Computed values

DFT-PBE run on Hf2Zr3S10, As substituting for S (site 1 of 5) in a sheet, 10% As finished: WF = 6.0 eV
DFT (LDA) run on SrMg4Ti in P-6m2, neutral Sr vacancy, 36-atom cell (remark: doubtful) finished: density of electronic states g(E) within roughly 0.4 eV on either side of the Fermi level = 0.943 states/eV per atom, total magnetic moment per cell = 5.041 μ_B
PBE+D2 run on Mo1 Nb1 S1 Se3 in P3m1, I_Se center (site 1 of 3), sublattice concentration 1/12 finished: density of electronic states g(E) within roughly 0.4 eV on either side of the Fermi level = 0.352 states/eV per atom
PET-OMat-S (machine-learned potential) run on GaAlAsSb in Pm finished: bulk elastic modulus = 54 GPa
DFT-r2SCAN run on LaPd2Ge2 in I4/mmm finished: unit-cell parameter a = 4.384 Å, cell parameter along the c axis = 10.13 Å, ρ_calc = 8.481 g/cm^3, mean nearest-neighbor separation = 2.689 Å, minimum distance between any two atoms = 2.514 Å; vs measured: a = 4.338, c = 10.063 Å (CeAl2Ga2 type)
SevenNet-l3i5 (machine-learned potential) run on La1 Pt3 Zn2 in Cmmm finished: cell volume per atom = 19 Å³/atom
AM05 run on ScTiN2 in Pmmn (remark: doubtful: it includes the strain energy of another functional's geometry) finished: E_form = -1.9 eV per atom
DFT (LDA) run on MnFe in P4/mmm, (101) surface, 9.9 Å film (remark: doubtful) finished: density of electronic states g(E) within roughly 0.2 eV on either side of the Fermi level = 1.656 states/eV per atom
DFT-PBEsol run on N3 Nb1 Zr2(10-10) in P-3m1, t_film = 11.0 Å finished: WF = 3.8 eV
DFT-PBEsol run on Nb2CP MAX phase, Mo_Nb center, sublattice concentration 1/16 finished: density of electronic states g(E) within roughly 0.4 eV on either side of the Fermi level = 0.359 states/eV per atom
DFT-PBEsol run on Cd2 S2 Se1 Zn1(100) in I-4m2, t_film = 6.1 Å finished: CBM depth below vacuum = 4.1 eV
DFT (LDA) run on Al1 Cr4 Cu1 S8 in I-4m2, Sb_S center (next to 3 Cr and 1 Cu), sublattice concentration 1/16 (remark: doubtful: it includes the strain energy of another functional's geometry) finished: substitution energy E_sub = 2.9 eV